DFT results

crystal; space group; system; theory; remark; result
Fe2PtPdSiGe; P4mm, tetragonal; -; SevenNet-0 (machine-learned potential); -; V/N 13.3 Å3/atom
Heusler NbRu2Al; -; palladium at the aluminum position (Pd_Al), substitution level 1/8; r2SCAN+rVV10; -; substitution energy 3.17 eV
KNaHg2Br6(11-20) surface; R-3, rhombohedral; 3.6 Å thick film; HSE06 hybrid DFT; -; computed lowest direct band-gap energy E_dir 4.120 eV
Pd7GaAs2(100) surface; I4/mmm, tetragonal; 5.9 Å thick film; HSE06 hybrid DFT; doubtful: it includes the strain energy of another functional's geometry; surface energy 1.05 J m⁻²